Computed values

With DFT (PBEsol), we obtain for CdIn$_2$S$_4$ (P-42m) (remark: without LO-TO splitting) a highest zone-center phonon frequency of 314 cm-1. When CdIn2S4 (spinel, Fd-3m) is measured, the highest zone-centre phonon is 374 cm⁻¹ (76 K, A1g, Raman).
Calculations on CdI2-type HfS$_2$ (under +1.5% shear between [1-100] and [11-20]) with DFT (LDA) yield a theoretical smallest direct gap of 1.785 eV.